formula, symmetry, case, experiment, method, remark, result
Rh4Ni, I4/mmm, "(001) surface, 18.2 Å film", -, PET-OMat-S (machine-learned potential), -, surface energy 2.5 J/m²
CaLa2Pt2, P4/mbm, -, -, DFT-r2SCAN, -, atomic volume 27 Å³ per atom
Co₄ZnGa₃(11-20) surface, R-3m, 4.0-Å-thick slab, -, HISS, "doubtful: the cells may be in different spin or electronic states, so their differences needn't come from the stated change", WF 4.4 eV
MgTaVO₆, Cm, -, -, DFT-r2SCAN, -, ρ 5.571 g/cm3; ⟨d_NN⟩ 1.816 Å; unit cell dimension a 9.527 Å; lattice constant b 3.640 Å; c-axis length 6.657 Å; lattice angle β of the conventional cell 114.6 degrees
Ca₃Ni₄Si₄, I-43m, "neutral Ca vacancy, 33-atom cell, chemical potentials of the pure elements", -, DFT-r2SCAN, -, E_f 2.3 eV
Ti4Mo5, Fmmm, -, -, DFT-r2SCAN, -, calculated band gap E_g 0.0 eV
Mg₆VZnO₈, P4/mmm, "neutral O vacancy (next to 5 Mg and 1 Zn), 32-atom cell, chemical potentials of the pure elements", -, r2SCAN+D3(BJ)-ATM, -, E_f 6.6 eV
Hf2Zr2TiN5, I4mm, -, -, r2SCAN+SOC, -, density of states N(E) averaged over approximately E_F ± 0.4 eV 0.355 states/eV per atom
NiAs-type BaO, P63/mmc, "(11-20) surface, 7.5 Å film", BaO (Fm-3m): ionisation energy 5 eV (photoemission threshold), DFT-PBEsol, -, ionisation energy 1.9 eV
Rh2InSn, -, "(100) film, about 9 Å thick ({110} on the underlying cubic axes)", -, DFT-PBEsol, -, density of states N(E) averaged over approximately E_F ± 0.2 eV 0.566 states/eV per atom
Ag2AlGaCl2Br6, P1, -, -, DFT-PBEsol, -, average electron effective mass 0.44 m0
Cd₃Zn₃Se₅Te, Cm, "Al substituting for Cd (site 2 of 3), sublattice concentration 1/9", -, r2SCAN+rVV10+SOC, doubtful: it includes the strain energy of another functional's geometry, substitution energy E_sub 0.7 eV
TiW₆(11-20) surface, R-3, 17.6-Å-thick slab, -, DFT-r2SCAN, -, surface energy 3.7 J/m²
MnAl, -, "(100) film, about 8 Å thick (on the ordered crystal's own axes), with Sn for the outermost Al", -, DFT-PBEsol, -, WF 4.3 eV
Heusler UNi₂Sn, -, "neutral Sn vacancy, supercell of 32 atoms", -, vdW-DF2, "doubtful: the run may have ended in a false, metastable or unconverged electronic or spin state", density of states N(E) averaged over approximately E_F ± 0.4 eV 1.657 states/eV per atom; spin polarization near E_F 9.80 %; net spin magnetic moment per cell 3.09 Bohr magnetons; highest spin magnetic moment among all atomic sites 1.602 Bohr magnetons
CoPt₂Ni₄(100) surface, C2/m, 8.4-Å-thick slab, -, DFT-r2SCAN, -, WF 4.9 eV
ordered TiCl₁.₅Br₁.₅, P-62m, "neutral interstitial Cl, 24-atom cell, chemical potentials of the pure elements", -, r2SCAN+D3(BJ), -, E_f 0.3 eV
BaSr2CaS4, Cmmm, -, -, DFT-HSE06, -, shear modulus (VRH average) 32.67 GPa; E_Hill 80.81 GPa; mixing energy relative to Sr₃CaS₄ and Ba₃CaS₄ in the Cmmm structure -1.727 meV per atom; ν (Hill average) 0.237; longitudinal sound velocity v_l (polycrystalline) 5.124 km s⁻¹; isotropic aggregate V_S 3.009 km s⁻¹
hcp Ni, P63/mmc, "(10-11) surface, 7.5 Å film", "Ni (A1 (fcc), Fm-3m): work function 5.01 eV (photoelectric emission)", vdW-DF2, -, WF 4.6 eV
YPt₅Al₂(100) surface, I4/mmm, 8.1-Å-thick slab, -, r2SCAN+SOC, -, WF 4.4 eV
Ca2Ta2O7, Fd-3m, "Re substituting for Ca, 1 in 8", -, WC, doubtful: it includes the strain energy of another functional's geometry, substitution energy E_sub 9.1 eV
K2PbSnGeSe4, Cm, -, -, B3PW91, doubtful: it includes the strain energy of another functional's geometry, mixing energy relative to K₂PbSn₂Se₄ and K₂PbGe₂Se₄ in the C2/m structure -4.881 meV per atom
MgLaPt, P4/nmm, -, -, DFT-HSE06, doubtful: it includes the strain energy of another functional's geometry, E_form -1.0 eV atom⁻¹
RbAg₂Cl₃, -, "(010) film, thickness: approx. 8 Å, indexing: ordered cell, substitution: Cu for outermost Ag", -, DFT-PBEsol, -, ionisation energy 4.3 eV